AgBiCr2O8 in I-4 was studied in r2SCAN+rVV10, where its calculated widest gap in the density of states around EF equals 1.527 eV and its calculated electronic gap between occupied and empty levels equals 1.527 eV.

A neutral As vacancy (site 1 of 3) in GaAl6P4As3 in R3m (42-atom cell) was studied in PBEsol (remark: doubtful: the moment doesn't fit the electron count, so bands are partly filled on this k-mesh), where its calculated widest gap in the density of states around EF equals 0.514 eV and its calculated electronic gap between occupied and empty levels equals 0.000 eV.

Rb replacing Cs in CsK2CoO2 in I4/mmm (on 1 of 5 sublattice sites) was studied in mBEEF, where its calculated widest gap in the density of states around EF equals 1.315 eV and its calculated electronic gap between occupied and empty levels equals 1.315 eV.

Within HSE06, Si replacing O in bromellite (beryllia) (on 1 of 24 sublattice sites) is found to have a calculated widest gap in the density of states around EF of 3.334 eV, a calculated electronic gap between occupied and empty levels of 1.986 eV, a net spin magnetization integrated over the cell of 2 μ_B and a maximum site-projected spin moment of 0.543 μ_B. When undoped BeO (P63mc) is measured, the band gap is 10.6 eV.

Ag replacing Mg (site 1 of 2) in ordered Mg0.4Cd0.6S in R3m (on 1 of 8 sublattice sites) was studied in HSE06 (remark: doubtful: a hybrid seldom loses a moment, so this one has probably kept a false state from its start), where its calculated widest gap in the density of states around EF equals 2.452 eV, its calculated electronic gap between occupied and empty levels equals 0.000 eV, its net spin magnetization integrated over the cell equals 0.000 μ_B and its maximum site-projected spin moment equals 0.000 μ_B.

Within LDA, ordered Ga0.375Al0.625As in Pm is found to have a calculated widest gap in the density of states around EF of 1.138 eV and a calculated electronic gap between occupied and empty levels of 1.138 eV.

Br replacing O (2-fold site) in magnesium metavanadate in C2/m (on 1 of 36 sublattice sites) was studied in r2SCAN (remark: doubtful: this method may have relaxed the cell to another structure than the given one), where its calculated widest gap in the density of states around EF equals 1.768 eV and its calculated electronic gap between occupied and empty levels equals 0.826 eV.

Within HSE06, a neutral H interstitial in BaPbZr2O6 in Cm (30-atom cell) is found to have a calculated widest gap in the density of states around EF of 3.178 eV and a calculated electronic gap between occupied and empty levels of 0.000 eV.

Sb replacing Si in LiGaSi2O6 in C2/c (on 1 of 8 sublattice sites) was studied in AM05, where its calculated widest gap in the density of states around EF equals 1.902 eV and its calculated electronic gap between occupied and empty levels equals 0.337 eV.

Within HSE06, ordered MgHf0.5Zr0.5N2 in P2/m is found to have a calculated widest gap in the density of states around EF of 2.111 eV and a calculated electronic gap between occupied and empty levels of 2.111 eV.

Within r2SCAN0, Ba replacing Cs in Cs2AgCuBr6 in I4/mmm (doped with 25% barium) (remark: doubtful) is found to have a calculated widest gap in the density of states around EF of 2.776 eV, a net spin magnetization integrated over the cell of 0.500 μ_B and a maximum site-projected spin moment of 0.057 μ_B.

Within HSE06, a neutral Al-site vacancy (site 4 of 4) in ordered In0.5Al0.5P0.5Sb0.5 in P1 (supercell size: 32 atoms) is found to have a calculated widest gap in the density of states around EF of 0.719 eV and a calculated electronic gap between occupied and empty levels of 0.000 eV.

Within HSE06+D3(BJ), neutral interstitial Ga in ordered In0.5Ga0.5S0.375Se0.625 in P3m1 (supercell size: 48 atoms) is found to have a calculated widest gap in the density of states around EF of 0.938 eV and a calculated electronic gap between occupied and empty levels of 0.000 eV.

In6GaP4As3 in P1 was studied in HISS, where its calculated widest gap in the density of states around EF equals 1.438 eV and its calculated electronic gap between occupied and empty levels equals 1.438 eV.

Cl replacing Se (site 4 of 4) in ordered Mg0.5Zn0.5S0.5Se0.5 in Pm (on 1 of 8 sublattice sites) was studied in PBEsol (remark: doubtful: the moment doesn't fit the electron count, so bands are partly filled on this k-mesh), where its calculated widest gap in the density of states around EF equals 1.255 eV and its calculated electronic gap between occupied and empty levels equals 0.000 eV.

CdZn5S6 in R3 was studied in HSE06, where its calculated widest gap in the density of states around EF equals 3.136 eV and its calculated electronic gap between occupied and empty levels equals 3.136 eV.

Within evGW0@r2SCAN, Ca substituting for Ba (7-fold site) in orthorhombic Ba2SiO4 in Pnma (1 in 8) is found to have a calculated widest gap in the density of states around EF of 7.094 eV and a calculated electronic gap between occupied and empty levels of 7.094 eV.

Within DSH, a neutral In-site vacancy in Ag2In2GeO6 in C2/m (supercell size: 33 atoms) is found to have a calculated widest gap in the density of states around EF of 1.082 eV, a net spin magnetization integrated over the cell of 3 μ_B and a maximum site-projected spin moment of 0.749 μ_B.

Cr replacing Ti in titanium trisulfide in P21/m (on 1 of 8 sublattice sites) was studied in r2SCAN+rVV10, where its calculated widest gap in the density of states around EF equals 0.553 eV and its calculated electronic gap between occupied and empty levels equals 0.553 eV. Experimentally, undoped TiS3 (P21/m) has a band gap of 1.3 eV.

Within DD-r2SCANH, cubic CsYbBr3 in Pm-3m (remark: 4f levels left out) is found to have a calculated widest gap in the density of states around EF of 6.909 eV and a calculated electronic gap between occupied and empty levels of 6.909 eV.

Within HSE06, a neutral Al-on-In antisite defect (site 1 of 3) in ordered In0.375Ga0.5Al0.125As in Amm2 (supercell size: 32 atoms) is found to have a calculated widest gap in the density of states around EF of 1.072 eV and a calculated electronic gap between occupied and empty levels of 1.072 eV.

Within DSH, Cl replacing O (site 1 of 5) in CoC14N2H18O5 in Pm (on 1 of 5 sublattice sites) (remark: doubtful) is found to have a calculated widest gap in the density of states around EF of 3.240 eV.

A neutral Hf interstitial in La4HfZrO10 in Amm2 (48-atom cell) was studied in r2SCAN, where its calculated widest gap in the density of states around EF equals 3.239 eV and its calculated electronic gap between occupied and empty levels equals 0.435 eV.

Within rSCAN, Au substituting for Hg (site 3 of 3) in MgCd3Hg3S7 in Cm (11.1% Au) is found to have a calculated widest gap in the density of states around EF of 0.783 eV and a calculated electronic gap between occupied and empty levels of 0.000 eV.

Within r2SCAN, Se replacing Te (3-fold site) in BiTeO4 in P1 (on 1 of 8 sublattice sites) is found to have a calculated widest gap in the density of states around EF of 3.081 eV and a calculated electronic gap between occupied and empty levels of 3.081 eV.

Within B3PW91, Ti substituting for La in hexagonal La2O3 in P-3m1 (1 in 18) is found to have a calculated widest gap in the density of states around EF of 3.530 eV, a net spin magnetization integrated over the cell of 1 μ_B and a maximum site-projected spin moment of 0.810 μ_B. As measured, undoped La2O3 (P-3m1) has a band gap of 6.0 eV (approximate).

A neutral Ti-site vacancy (site 2 of 3) in SrPb2Ti3O9 in Pm (supercell size: 30 atoms) was studied in GW (G₀W₀@HSE06), where its calculated widest gap in the density of states around EF equals 2.804 eV and its calculated electronic gap between occupied and empty levels equals 2.804 eV.

silicon dioxide in P6322 was studied in HSE12s, where its calculated widest gap in the density of states around EF equals 7.652 eV and its calculated electronic gap between occupied and empty levels equals 7.652 eV. In experiments on SiO2 (phase not stated), the band gap is 9.0 eV (indirect).

Within HSE06, Sb replacing As in KNa2AsI6 in R3 (on 1 of 4 sublattice sites) is found to have a calculated widest gap in the density of states around EF of 3.177 eV and a calculated electronic gap between occupied and empty levels of 3.177 eV.

Br replacing S (site 2 of 3) in wurtzite-stannite copper cadmium germanium sulfide (on 1 of 16 sublattice sites) was studied in HSE06, where its calculated widest gap in the density of states around EF equals 0.691 eV, its calculated electronic gap between occupied and empty levels equals 0.691 eV, its net spin magnetization integrated over the cell equals 1 μ_B and its maximum site-projected spin moment equals 0.223 μ_B. In the lab, undoped Cu2CdGeS4 (orthorhombic, Pmn21) shows a band gap of 2.05 eV.

Ga replacing W in zinc tungstate in P2/c (on 1 of 4 sublattice sites) was studied in r2SCAN, where its calculated widest gap in the density of states around EF equals 2.216 eV and its calculated electronic gap between occupied and empty levels equals 0.000 eV.

Within r2SCANh, Al replacing B in MnB2TiO6 in R-3 (doped with 12.5% aluminum) is found to have a calculated widest gap in the density of states around EF of 2.716 eV, a calculated electronic gap between occupied and empty levels of 2.716 eV, a net spin magnetization integrated over the cell of 20 μ_B and a maximum site-projected spin moment of 4.466 μ_B.